Experiment gives SnFe3 (D0_19, P63/mmc) an ordered moment of 2.27 μB (for Fe, 77 K). RPBE predicts that SnFe3 (Fm-3m) has a density of states N(E) averaged over approximately EF ± 0.2 eV of 0.825 states/eV per atom, an avg. Fermi velocity vF of 3.480 10⁵ m/s, a spin polarization near the Fermi level of -36.39 % and a maximum spin magnetic moment on a single atom of 2.527 Bohr magnetons.

r2SCAN gives a (100)-oriented SnHfO4 surface (Cmmm) (slab thickness = 13.6 Å) a surface formation energy of 1.2 J/m².

WC gives the (110) surface of chalcopyrite ZnSnAs2 (I-42d) (8.3 Å film) a conduction band minimum below the vacuum level of 4.4 eV.

r2SCAN predicts that a (11-20)-oriented HgCdTe2 surface (P3m1) (slab thickness = 11.5 Å) has an ionisation energy of 5.4 eV.

LDA predicts that the (100) surface of In2GaTe3 (Immm) (4.3 Å film) has a workfunction of 4.8 eV.

PBEsol predicts that a neutral Ti vacancy defect (Vac(Ti)) in Ti2Ni (Fm-3m) (24-atom host supercell, Ni-rich regime) has a defect formation enthalpy ΔHf of 1.4 eV.

r2SCAN predicts that Fe2Te3Se (Pm) has a ΔE_mix vs. Pnnm FeTe2 and Pnnm FeSe2 of 31.49 meV/atom.

In the lab, Mo3Si (Pm-3n) shows a formation enthalpy of -125.2 kJ/mol (single crystal, 298 K). r2SCAN predicts that A15 trimolybdenum silicide (remark: doubtful: it includes the strain energy of another functional's geometry) has a ΔEf of -0.3 eV atom⁻¹.

PBEsol predicts that a (100) slab of tricopper silicide (Cu3Si) (I4/mmm) (slab thickness = 7.2 Å) has a workfunction of 4.7 eV.

PBE gives a (001) film of VB (about 9 Å thick, with Ni for the outermost V) an average nearest-neighbor distance of 1.950 angstrom, a thickness excluding van der Waals radii of 7.253 angstrom and a shortest interatomic distance between a substituted site and the remainder of the film of 2.066 angstrom.

PBEsol gives the (110) surface of TiMoSi4 (F222) (6.1 Å film) an average nearest-neighbor distance of 2.447 angstrom, a slab thickness between the outermost nuclei of 5.467 angstrom and a min. internuclear distance of 2.368 angstrom.

PBE predicts that a 2D sheet of GaInAl4Se6 (remark: doubtful) has an ionisation energy of 5.9 eV.